{"formula": "Nb3Br8", "case": "sheet", "xc": "MGGAC", "remark": "doubtful", "work function [eV]": 4.76}
{"formula": "Zn3Ca2Sr(110) slab", "sg": "#123", "case": "10.4 Å film", "xc": "r2SCAN+rVV10", "work function [eV]": 3.08}
{"formula": "Ga2TiZr2(101) slab", "sg": "#127", "case": "11.6 Å film", "xc": "r2SCAN", "work function [eV]": 3.63}
{"formula": "YOs2Si2", "sg": "I4/mmm", "case": "(100) surface, 8.2 Å film", "xc": "r2SCAN", "work function [eV]": 4.56}